Calculated properties

PBEsol gives Ba₂BiTaO₆ (Amm2, no. 38) (remark: doubtful) an electron effective mass m* of 7.18 m0.

optB88-vdW gives HfSSe (C2/m) (+1.5% shear strain between [010] and [001]) (remark: doubtful) an electron effective mass m* of 0.46 m0.

r2SCAN predicts that In₃Ga₂AlP₆ (Cm, no. 8) (on the lattice of In3Ga2AlAs6) has an electron effective mass m* of 0.06 m0.

LDA predicts that HfGeSi4N8 (R3m) (-1% biaxial strain in the (10-10) plane) has an electron effective mass m* of 0.38 m0.

r2SCAN gives rhombohedral Al₄C₃ an electron effective mass m* of 0.35 m0.

r2SCAN gives ScTaO₄ (I4₁/a, no. 88) (+2.25% shear strain between [110] and [001]) (remark: doubtful: the result may have an error that comes from the set-up or the analysis) an electron effective mass m* of 1.94 m0.

PBE predicts that Li₂ZrTeO₆ (R3, no. 146) (-0.8% biaxial strain in the (0001) plane) has an electron effective mass m* of 0.79 m0.

LAK gives Ag₂Ta₈O₂₁ (C2/m, no. 12) (remark: doubtful) an electron effective mass m* of 1.87 m0.

PBE+rVV10L gives Sr₂HfTiO₆ (P4mm, no. 99) (remark: doubtful) an electron effective mass m* of 0.67 m0.

r2SCAN gives YScSi₂O₇ (C2/c, no. 15) (C2 order with 33% unlike pairs) an electron effective mass m* of 2.79 m0.

PBEsol predicts that LaAgO₂ (R3̄m, no. 166) (remark: doubtful) has an electron effective mass m* of 0.68 m0.

GLLB-SC predicts that SnGeN₂ (Ima2, no. 46) (-1.5% biaxial strain in the (001) plane) has an electron effective mass m* of 0.28 m0.

PBE predicts that LaNbO₄ (Pmc2₁, no. 26) (remark: doubtful) has an electron effective mass m* of 4.21 m0.

PBEsol gives LiBiV₄O₁₂ (P1̄, no. 2) (at 7.5 GPa) (remark: doubtful) an electron effective mass m* of 1.87 m0.

PBEsol gives GaAl₂B₂N₅ (Cm, no. 8) (+1% uniaxial strain along [001]) an electron effective mass m* of 0.41 m0.

PBE predicts that MnTiO₃-I (remark: doubtful) has an electron effective mass m* of 2.50 m0.

r2SCAN predicts that SiGeN2O (Cc) has an electron effective mass m* of 0.42 m0.

mBJ predicts that Hf₃Si₃N₈ (R3, no. 146) (remark: doubtful) has an electron effective mass m* of 1.63 m0.

PBE+D3(BJ) gives InGaSe₂ (R3m, no. 160) an electron effective mass m* of 0.07 m0.

WC gives LiNbS3 (R-3) (+0.75% uniaxial strain along [1-100]) (remark: doubtful) an electron effective mass m* of 0.84 m0.

GLLB-SC gives YScIn2N4 (Cm) (+1.5% shear strain between [001] and [010]) an electron effective mass m* of 0.19 m0.

PBEsol gives HfGe₄SiN₈ (C2/m, no. 12) (-2.25% uniaxial strain along [001], other dimensions held) an electron effective mass m* of 0.28 m0.

PBE gives In₂AlGaS₆ (R3, no. 146) an electron effective mass m* of 0.11 m0.

rev-vdW-DF2 gives Ge₄S₂SeTe (Pm, no. 6) (-1% biaxial strain in the (001) plane) (remark: doubtful) an electron effective mass m* of 0.25 m0.